At the r2SCAN meta-GGA level, the (20-1) face of monoclinic Pt7OsRu8VSc15 in Cm shows a surface formation energy of 2.1 J/m2.

At the r2SCAN+rVV10 level, the (101) face of tetragonal SnAu2ZnS4 in I-4 (remark: perhaps lowered by a distortion) shows a surface formation energy of 0.3 J/m2.

According to r2SCAN meta-GGA, the (113) face of tetragonal AlZn2Hf in P4/mmm has a surface formation energy of 2.0 J/m2.

At the r2SCAN meta-GGA level, the (021) face of orthorhombic Rh2Lu2CaGeSi2 in Cmc2_1 shows a surface formation energy of 1.4 J/m2.

At the r2SCAN meta-GGA level, the (10-10) surface of covellite CuS in P63/mmc shows a surface formation energy of 0.5 J/m2.

According to r2SCAN meta-GGA, the (100) face of orthorhombic IrLaO3 in Pnma has a surface formation energy of 1.5 J/m2.

At the r2SCAN meta-GGA level, the (111) surface of Ta4Co2N in Fd-3m shows a surface formation energy of 2.8 J/m2.

At the r2SCAN+rVV10 level, the (10-2) face of monoclinic Au15GdSe16 in P2/m shows a surface formation energy of 0.7 J/m2.